Calculated properties

Crystal  Space group  Method  Calculated widest gap near the Fermi level [eV]  Calculated gap between filled and empty levels [eV]
rhombohedral BiTl$_{2}$NaI$_{6}$  R3  GW (G0W0@r2SCAN)  3.699  3.699